Simulation summary

Calculations on AgAu2Ca4 in Cm, monoclinic with DFT-r2SCAN yield a mean Bader charge (Ca) of 1.32 e, a mean Bader charge (Ag) of -1.60 e and a mean Bader charge (Au) of -1.84 e.